Relaxed structures from a DFT study of these cases:
- the etch step (*Si)2Si(OH)2 + OH(g) → (*Si)Si(OH)3 + *Si• (OH• breaking the Si-Si back bond; once the site has reacted with 1 H2O) on Si(111), with one H on each top Si atom
- the etch step OH(g) → OH (on its neighbour Si and a further Si), with the surface's Si-Si parted (the first reaction of OH• near the Si-Si back bond of (*Si)2Si(OH)2; once the site has reacted with 1 H2O) on Si(111), with one H on each top Si atom

They can include metastable forms and reference structures, such as a clean host or a free molecule. Learned potentials proposed many of the starting structures, and made any amorphous part.

A slab (H21O3Si54), relaxed in r2SCAN+rVV10 with the first 27 atoms held:
78
Lattice="11.531 0 0 -5.7655 9.9861 0 0 0 25" pbc="T T F"
H 1.922 1.11 6
H 5.765 1.11 6
H 9.609 1.11 6
H 0 4.438 6
H 3.844 4.438 6
H 7.687 4.438 6
H -1.922 7.767 6
H 1.922 7.767 6
H 5.766 7.767 6
Si 1.922 1.11 7.496
Si 5.765 1.11 7.496
Si 9.609 1.11 7.496
Si 0 4.438 7.496
Si 3.844 4.438 7.496
Si 7.687 4.438 7.496
Si -1.922 7.767 7.496
Si 1.922 7.767 7.496
Si 5.766 7.767 7.496
Si 0 0 8.28
Si 3.844 0 8.28
Si 7.687 0 8.28
Si -1.922 3.329 8.28
Si 1.922 3.329 8.28
Si 5.766 3.329 8.28
Si -3.844 6.657 8.28
Si 0 6.657 8.28
Si 3.844 6.657 8.28
Si 3.869 0.024 10.644
Si 1.922 3.308 10.643
Si 5.785 3.338 10.631
Si 9.598 3.316 10.626
Si 0.028 6.619 10.641
Si -3.789 6.699 10.582
Si 3.853 6.654 10.632
Si 1.922 9.97 10.625
Si 5.756 9.981 10.624
Si 5.84 5.588 11.29
Si -0.006 2.206 11.4
Si 7.691 2.194 11.393
Si -1.92 5.533 11.369
Si 0.015 8.837 11.371
Si -3.825 8.902 11.373
Si 3.847 8.865 11.409
Si 3.869 2.258 11.461
Si 1.966 5.499 11.458
Si 5.821 5.694 13.595
Si -0.063 2.206 13.745
Si 7.642 2.175 13.737
Si -2.093 5.545 13.7
Si 0.007 8.722 13.699
Si -3.838 8.893 13.709
Si 3.879 1.927 13.819
H 4.433 5.19 13.788
Si 1.762 5.489 13.835
Si 3.818 8.852 13.759
Si 5.841 0.885 14.504
Si 9.567 1.079 14.515
Si -0.218 4.424 14.468
Si 7.558 4.39 14.49
Si -1.955 7.738 14.497
Si 1.924 7.711 14.532
Si 5.789 7.827 14.508
Si 1.843 1.082 14.551
O 4.14 3.288 15.008
H 5.075 3.577 15.035
Si 3.067 4.57 15.524
H 5.828 0.906 16.002
H 1.866 1.005 16.043
H 9.582 1.094 16.013
H -0.295 4.419 15.974
H 7.567 4.437 15.988
H -1.935 7.728 15.993
H 1.88 7.761 16.029
H 5.864 7.782 15.998
O 4.163 5.526 16.275
H 1.246 3.815 16.604
O 2.203 3.869 16.713
H 3.961 5.75 17.187

A slab (H21O3Si54, net moment 1 μB), relaxed in r2SCAN+rVV10 with the first 27 atoms held:
78
Lattice="11.531 0 0 -5.7655 9.9861 0 0 0 25" pbc="T T F"
H 1.922 1.11 6
H 5.765 1.11 6
H 9.609 1.11 6
H 0 4.438 6
H 3.844 4.438 6
H 7.687 4.438 6
H -1.922 7.767 6
H 1.922 7.767 6
H 5.766 7.767 6
Si 1.922 1.11 7.496
Si 5.765 1.11 7.496
Si 9.609 1.11 7.496
Si 0 4.438 7.496
Si 3.844 4.438 7.496
Si 7.687 4.438 7.496
Si -1.922 7.767 7.496
Si 1.922 7.767 7.496
Si 5.766 7.767 7.496
Si 0 0 8.28
Si 3.844 0 8.28
Si 7.687 0 8.28
Si -1.922 3.329 8.28
Si 1.922 3.329 8.28
Si 5.766 3.329 8.28
Si -3.844 6.657 8.28
Si 0 6.657 8.28
Si 3.844 6.657 8.28
Si 3.844 0.034 10.646
Si 1.915 3.326 10.639
Si 5.772 3.339 10.61
Si 9.618 3.309 10.64
Si 0.027 6.648 10.646
Si -3.79 6.706 10.593
Si 3.847 6.655 10.629
Si 1.907 9.975 10.63
Si 5.749 9.983 10.636
Si 5.831 5.581 11.283
Si 7.673 2.211 11.397
Si -1.915 5.54 11.385
Si -3.848 8.909 11.428
Si -0.018 8.871 11.429
Si 3.827 8.868 11.427
Si 0.015 2.2 11.462
Si 3.84 2.26 11.453
Si 1.95 5.525 11.476
H 4.556 4.645 13.639
Si 5.793 5.505 13.583
Si 7.61 2.173 13.736
Si -2.025 5.53 13.72
Si -0.016 2.176 13.832
Si 3.769 2.174 13.799
Si -3.936 8.767 13.774
Si 3.788 8.848 13.783
Si -0.067 8.859 13.783
Si 1.853 5.525 13.855
Si 5.687 1.09 14.548
Si 9.529 1.099 14.519
Si -0.132 4.434 14.483
Si 7.616 4.386 14.489
Si 5.661 7.627 14.497
Si -1.985 7.725 14.54
Si 1.855 7.762 14.565
Si 1.347 0.658 15.068
Si 3.254 4.087 15.116
H 0.29 0.171 16.015
H 5.754 1.104 16.039
H 9.477 1.126 16.012
H -0.2 4.476 15.991
H 7.606 4.453 15.98
O 4.576 4.628 15.966
H 5.709 7.546 15.986
H -1.978 7.686 16.034
O 2.631 1.013 16.055
H 1.869 7.797 16.061
H 1.386 3.87 16.434
H 2.543 1.87 16.514
O 2.324 3.639 16.453
H 4.403 4.677 16.911

A slab (H21O3Si54, net moment 1 μB), relaxed in r2SCAN+rVV10 with the first 27 atoms held:
78
Lattice="11.531 0 0 -5.7655 9.9861 0 0 0 27.5" pbc="T T F"
H 1.922 1.11 6
H 5.765 1.11 6
H 9.609 1.11 6
H 0 4.438 6
H 3.844 4.438 6
H 7.687 4.438 6
H -1.922 7.767 6
H 1.922 7.767 6
H 5.766 7.767 6
Si 1.922 1.11 7.496
Si 5.765 1.11 7.496
Si 9.609 1.11 7.496
Si 0 4.438 7.496
Si 3.844 4.438 7.496
Si 7.687 4.438 7.496
Si -1.922 7.767 7.496
Si 1.922 7.767 7.496
Si 5.766 7.767 7.496
Si 0 0 8.28
Si 3.844 0 8.28
Si 7.687 0 8.28
Si -1.922 3.329 8.28
Si 1.922 3.329 8.28
Si 5.766 3.329 8.28
Si -3.844 6.657 8.28
Si 0 6.657 8.28
Si 3.844 6.657 8.28
Si 7.686 0 10.629
Si 11.516 0.001 10.621
Si 1.916 3.338 10.64
Si 5.774 3.343 10.623
Si 9.603 3.335 10.625
Si -3.827 6.674 10.607
Si -1.917 9.978 10.604
Si 0.054 6.632 10.672
Si 3.846 6.648 10.651
Si -0.01 2.219 11.405
Si 3.845 2.218 11.359
Si 7.683 2.221 11.411
Si -1.916 5.56 11.395
Si 5.796 5.566 11.398
Si -3.846 8.892 11.378
Si -0.004 8.875 11.403
Si 3.837 8.873 11.424
Si 1.982 5.51 11.578
Si 3.781 2.134 13.662
Si -0.056 2.231 13.748
Si -2.002 5.589 13.731
Si 5.795 5.589 13.739
Si -3.898 8.897 13.708
Si -0.066 8.924 13.742
Si 7.66 2.236 13.761
Si 3.794 8.869 13.775
Si 1.852 5.551 14.022
H 4.573 4.809 14.104
Si 1.865 1.118 14.501
Si 9.568 1.105 14.522
Si 5.716 1.158 14.504
Si -0.149 4.444 14.522
Si 7.659 4.449 14.529
Si -1.982 7.807 14.504
Si 5.74 7.796 14.528
Si 1.826 7.845 14.557
H 1.906 1.076 15.991
H 9.584 1.121 16.018
H 5.682 1.163 16.002
H 4.066 3.105 15.994
H -0.327 4.325 16.006
H 7.688 4.459 16.024
H -1.986 7.799 16
H 5.903 7.909 16.004
H 1.819 8.004 16.041
Si 2.912 5.046 16.101
O 4.127 6.114 16.367
O 3.35 3.522 16.487
O 1.786 5.459 17.217
H 4.128 6.523 17.237
H 1.028 4.88 17.319

A slab (H21O3Si54), relaxed in r2SCAN+rVV10 with the first 27 atoms held:
78
Lattice="11.531 0 0 -5.7655 9.9861 0 0 0 27.5" pbc="T T F"
H 1.922 1.11 6
H 5.765 1.11 6
H 9.609 1.11 6
H 0 4.438 6
H 3.844 4.438 6
H 7.687 4.438 6
H -1.922 7.767 6
H 1.922 7.767 6
H 5.766 7.767 6
Si 1.922 1.11 7.496
Si 5.765 1.11 7.496
Si 9.609 1.11 7.496
Si 0 4.438 7.496
Si 3.844 4.438 7.496
Si 7.687 4.438 7.496
Si -1.922 7.767 7.496
Si 1.922 7.767 7.496
Si 5.766 7.767 7.496
Si 0 0 8.28
Si 3.844 0 8.28
Si 7.687 0 8.28
Si -1.922 3.329 8.28
Si 1.922 3.329 8.28
Si 5.766 3.329 8.28
Si -3.844 6.657 8.28
Si 0 6.657 8.28
Si 3.844 6.657 8.28
Si 3.869 0.024 10.644
Si 1.922 3.309 10.643
Si 5.786 3.339 10.63
Si 9.598 3.316 10.626
Si 0.028 6.618 10.641
Si -3.79 6.699 10.582
Si 3.853 6.655 10.632
Si 1.922 9.97 10.625
Si 5.756 9.982 10.624
Si 5.84 5.588 11.291
Si -0.006 2.206 11.4
Si 7.69 2.194 11.394
Si -1.92 5.532 11.369
Si 0.015 8.836 11.37
Si -3.825 8.902 11.373
Si 3.847 8.866 11.408
Si 3.869 2.258 11.46
Si 1.966 5.5 11.459
Si 5.82 5.693 13.596
Si -0.062 2.207 13.746
Si 7.642 2.175 13.738
Si -2.092 5.543 13.7
Si 0.006 8.721 13.699
Si -3.839 8.891 13.709
Si 3.877 1.924 13.817
H 4.432 5.189 13.79
Si 1.765 5.49 13.836
Si 3.818 8.854 13.757
Si 5.84 0.884 14.503
Si 9.568 1.08 14.515
Si -0.216 4.425 14.467
Si 7.558 4.39 14.49
Si -1.956 7.736 14.497
Si 1.925 7.712 14.53
Si 5.788 7.826 14.507
Si 1.842 1.08 14.55
O 4.136 3.284 15.007
H 5.073 3.565 15.048
Si 3.069 4.569 15.526
H 5.827 0.904 16.001
H 1.865 1.006 16.042
H 9.584 1.094 16.013
H -0.293 4.422 15.973
H 7.567 4.438 15.988
H -1.935 7.725 15.993
H 1.882 7.764 16.027
H 5.862 7.783 15.997
O 4.172 5.515 16.277
H 1.244 3.826 16.607
O 2.202 3.872 16.716
H 3.975 5.736 17.192

A slab (H21O3Si54), relaxed in r2SCAN+rVV10 with the first 27 atoms held:
78
Lattice="11.531 0 0 -5.7655 9.9861 0 0 0 27.5" pbc="T T F"
H 1.922 1.11 6
H 5.765 1.11 6
H 9.609 1.11 6
H 0 4.438 6
H 3.844 4.438 6
H 7.687 4.438 6
H -1.922 7.767 6
H 1.922 7.767 6
H 5.766 7.767 6
Si 1.922 1.11 7.496
Si 5.765 1.11 7.496
Si 9.609 1.11 7.496
Si 0 4.438 7.496
Si 3.844 4.438 7.496
Si 7.687 4.438 7.496
Si -1.922 7.767 7.496
Si 1.922 7.767 7.496
Si 5.766 7.767 7.496
Si 0 0 8.28
Si 3.844 0 8.28
Si 7.687 0 8.28
Si -1.922 3.329 8.28
Si 1.922 3.329 8.28
Si 5.766 3.329 8.28
Si -3.844 6.657 8.28
Si 0 6.657 8.28
Si 3.844 6.657 8.28
Si 3.866 0.023 10.644
Si 11.523 -0.001 10.625
Si 1.924 3.31 10.647
Si 5.781 3.33 10.63
Si 9.601 3.315 10.627
Si 0.03 6.617 10.642
Si -3.789 6.696 10.582
Si 3.847 6.654 10.631
Si 1.918 9.973 10.623
Si 5.835 5.582 11.272
Si -0.003 2.209 11.409
Si 7.692 2.196 11.394
Si -1.918 5.532 11.368
Si 0.013 8.837 11.367
Si -3.827 8.898 11.372
Si 3.844 8.869 11.395
Si 3.866 2.253 11.472
Si 1.966 5.498 11.472
Si 5.834 5.69 13.572
Si 7.644 2.178 13.739
Si -2.079 5.544 13.699
Si 0.008 8.729 13.694
Si -3.817 8.902 13.708
Si 3.808 8.867 13.74
Si 3.883 1.927 13.836
Si -0.052 2.213 13.758
H 4.447 5.202 13.809
Si 1.78 5.495 13.858
Si 5.846 0.887 14.511
Si 9.573 1.088 14.517
Si -0.205 4.434 14.482
Si 7.57 4.396 14.489
Si -1.946 7.733 14.499
Si 1.922 7.722 14.53
Si 5.789 7.838 14.455
Si 1.847 1.079 14.57
O 4.153 3.293 15.008
H 5.082 3.597 15.013
Si 3.056 4.541 15.563
H 5.841 0.898 16.007
H 9.581 1.084 16.013
H -0.297 4.447 15.985
H 7.561 4.453 15.985
H -1.927 7.727 15.995
H 5.804 7.734 15.956
H 1.892 7.795 16.025
H 1.858 0.949 16.054
H 4.467 6.248 16.133
O 4.027 5.464 16.478
O 2.189 3.642 16.601
H 1.248 3.829 16.681

A slab (H21O3Si54, net moment 1 μB), relaxed in r2SCAN+rVV10 with the first 27 atoms held:
78
Lattice="11.531 0 0 -5.7655 9.9861 0 0 0 27.5" pbc="T T F"
H 1.922 1.11 6
H 5.766 1.11 6
H 9.609 1.11 6
H 0 4.438 6
H 3.844 4.438 6
H 7.687 4.438 6
H -1.922 7.767 6
H 1.922 7.767 6
H 5.766 7.767 6
Si 1.922 1.11 7.496
Si 5.766 1.11 7.496
Si 9.609 1.11 7.496
Si 0 4.438 7.496
Si 3.844 4.438 7.496
Si 7.687 4.438 7.496
Si -1.922 7.767 7.496
Si 1.922 7.767 7.496
Si 5.766 7.767 7.496
Si 0 0 8.28
Si 3.844 0 8.28
Si 7.687 0 8.28
Si -1.922 3.329 8.28
Si 1.922 3.329 8.28
Si 5.766 3.329 8.28
Si -3.844 6.658 8.28
Si 0 6.658 8.28
Si 3.844 6.658 8.28
Si 7.683 0.003 10.628
Si 11.517 0.003 10.622
Si 1.922 3.33 10.64
Si 5.766 3.339 10.623
Si 9.6 3.334 10.625
Si 3.847 6.649 10.649
Si -3.827 6.678 10.605
Si -1.915 9.982 10.607
Si 0.054 6.633 10.672
Si -0.01 2.222 11.404
Si 3.845 2.214 11.384
Si 7.679 2.224 11.412
Si -1.918 5.561 11.388
Si 5.799 5.567 11.389
Si -3.845 8.895 11.38
Si -0.004 8.874 11.406
Si 3.835 8.874 11.416
Si 1.983 5.506 11.567
Si -0.056 2.227 13.749
Si 3.785 2.185 13.701
Si -2.013 5.594 13.723
Si 5.794 5.598 13.726
Si -3.89 8.914 13.714
Si -0.065 8.936 13.748
Si 7.652 2.236 13.763
Si 3.795 8.873 13.765
Si 1.852 5.543 14.009
H 4.562 4.837 14.078
Si 1.876 1.134 14.505
Si 9.563 1.108 14.519
Si 5.706 1.167 14.516
Si -0.16 4.447 14.505
Si 7.65 4.451 14.526
Si -1.979 7.81 14.503
Si 1.829 7.84 14.544
Si 5.746 7.804 14.513
H 1.887 1.086 15.997
H 5.701 1.148 16.013
H 9.581 1.113 16.016
H -0.348 4.342 15.993
H 7.681 4.468 16.021
H -1.983 7.793 15.999
H 5.868 7.898 15.996
H 1.845 7.974 16.036
O 3.551 3.49 16.147
Si 2.956 5.016 16.052
O 4.183 6.004 16.503
H 4.043 3.274 16.946
H 0.937 4.955 17.05
H 3.917 6.806 16.961
O 1.823 5.298 17.204

A slab (H21O3Si54), relaxed in r2SCAN+rVV10 with the first 27 atoms held:
78
Lattice="11.531 0 0 -5.7655 9.9861 0 0 0 27.5" pbc="T T F"
H 1.922 1.11 6
H 5.765 1.11 6
H 9.609 1.11 6
H 0 4.438 6
H 3.844 4.438 6
H 7.687 4.438 6
H -1.922 7.767 6
H 1.922 7.767 6
H 5.766 7.767 6
Si 1.922 1.11 7.496
Si 5.765 1.11 7.496
Si 9.609 1.11 7.496
Si 0 4.438 7.496
Si 3.844 4.438 7.496
Si 7.687 4.438 7.496
Si -1.922 7.767 7.496
Si 1.922 7.767 7.496
Si 5.766 7.767 7.496
Si 0 0 8.28
Si 3.844 0 8.28
Si 7.687 0 8.28
Si -1.922 3.329 8.28
Si 1.922 3.329 8.28
Si 5.766 3.329 8.28
Si -3.844 6.657 8.28
Si 0 6.657 8.28
Si 3.844 6.657 8.28
Si 3.869 0.024 10.644
Si 1.922 3.308 10.643
Si 5.785 3.338 10.631
Si 9.598 3.316 10.626
Si 0.027 6.618 10.641
Si -3.789 6.699 10.582
Si 3.853 6.654 10.632
Si 1.922 9.97 10.625
Si 5.756 9.981 10.624
Si 5.84 5.588 11.29
Si -0.006 2.206 11.4
Si 7.69 2.194 11.393
Si -1.92 5.533 11.369
Si 0.015 8.836 11.371
Si -3.825 8.902 11.373
Si 3.847 8.865 11.409
Si 3.869 2.257 11.461
Si 1.966 5.499 11.458
Si 5.821 5.696 13.595
Si -0.063 2.206 13.745
Si 7.641 2.175 13.737
Si -2.094 5.545 13.7
Si 0.007 8.722 13.699
Si -3.838 8.893 13.708
Si 3.878 1.926 13.819
H 4.433 5.192 13.789
Si 1.762 5.49 13.835
Si 3.818 8.852 13.759
Si 5.841 0.885 14.504
Si 9.566 1.079 14.515
Si -0.218 4.424 14.468
Si 7.557 4.39 14.491
Si -1.956 7.738 14.497
Si 1.924 7.711 14.532
Si 5.789 7.827 14.509
Si 1.842 1.081 14.551
O 4.14 3.288 15.007
H 5.074 3.581 15.027
Si 3.066 4.57 15.523
H 5.827 0.907 16.002
H 1.865 1.004 16.043
H 9.582 1.094 16.013
H -0.294 4.42 15.974
H 7.566 4.437 15.988
H -1.936 7.728 15.993
H 1.879 7.761 16.029
H 5.865 7.783 15.998
O 4.159 5.53 16.273
H 1.247 3.817 16.606
O 2.205 3.864 16.711
H 3.968 5.735 17.192

A slab (H21O3Si54), relaxed in r2SCAN+rVV10 with the first 27 atoms held:
78
Lattice="11.531 0 0 -5.7655 9.9861 0 0 0 27.5" pbc="T T F"
H 1.922 1.11 6
H 5.765 1.11 6
H 9.609 1.11 6
H 0 4.438 6
H 3.844 4.438 6
H 7.687 4.438 6
H -1.922 7.767 6
H 1.922 7.767 6
H 5.766 7.767 6
Si 1.922 1.11 7.496
Si 5.765 1.11 7.496
Si 9.609 1.11 7.496
Si 0 4.438 7.496
Si 3.844 4.438 7.496
Si 7.687 4.438 7.496
Si -1.922 7.767 7.496
Si 1.922 7.767 7.496
Si 5.766 7.767 7.496
Si 0 0 8.28
Si 3.844 0 8.28
Si 7.687 0 8.28
Si -1.922 3.329 8.28
Si 1.922 3.329 8.28
Si 5.766 3.329 8.28
Si -3.844 6.657 8.28
Si 0 6.657 8.28
Si 3.844 6.657 8.28
Si 3.83 0.032 10.644
Si 7.68 0 10.626
Si 1.909 3.333 10.645
Si 5.773 3.321 10.632
Si 9.606 3.309 10.625
Si 3.868 6.647 10.631
Si -3.773 6.66 10.585
Si 0.035 6.658 10.639
Si 5.757 9.971 10.626
Si 5.849 5.565 11.3
Si -0.004 2.196 11.403
Si 7.691 2.204 11.415
Si -1.872 5.524 11.374
Si -3.844 8.854 11.377
Si -0.013 8.883 11.376
Si 3.836 8.863 11.397
Si 3.834 2.264 11.463
Si 1.972 5.535 11.459
Si 5.946 5.489 13.605
Si -0.027 2.151 13.75
Si -1.879 5.496 13.706
Si -3.911 8.705 13.712
Si 3.797 8.842 13.742
Si -0.112 8.919 13.704
Si 3.748 2.104 13.843
Si 7.666 2.181 13.766
H 4.839 4.506 13.801
Si 1.684 5.708 13.806
Si 1.832 0.907 14.472
Si 5.736 1.093 14.538
Si 9.589 1.06 14.517
Si -0.032 4.351 14.545
Si 7.781 4.388 14.507
Si 5.675 7.64 14.499
Si -1.94 7.694 14.496
Si 1.795 7.906 14.499
H 3.742 5.899 14.949
O 3.009 5.244 14.982
Si 3.595 3.697 15.523
H 1.792 0.842 15.977
H 5.762 1.024 16.034
H 9.613 1.054 16.014
H -0.091 4.402 16.038
H 7.791 4.468 15.997
H 5.723 7.616 15.996
H -1.929 7.706 15.993
H 1.802 7.871 15.997
O 4.968 4.176 16.276
H 2.026 2.502 16.609
O 2.577 3.285 16.726
H 5.033 3.932 17.203
